Simulation summary

formula	symmetry	system	functional	remark	result
Ni3SnO4	-	sheet	PET-OMat-S (machine-learned potential)	doubtful: the cell and its end members may not have kept one structure	E_mix (reference: SnO and NiO sheets of the same type) 0.422 meV per atom
rhombohedral ZrTiN2	R-3m	neutral vacancy on the nitrogen sublattice (next to 6 Zr), 32-atom supercell, elemental reference states	r2SCAN	doubtful: it includes the strain energy of another functional's geometry	E_f 3.53 eV
CdPtF6	R-3	neutral Pt interstitial, 32-atom cell, from the pure elements	LDA	doubtful: it includes the strain energy of another functional's geometry	E_f 2.60 eV
monoclinic W2MoSi3Ge3	C2	-	PET-MAD-S 1.6+D3(BJ) (machine-learned potential)	-	ΔEf -0.14 eV atom⁻¹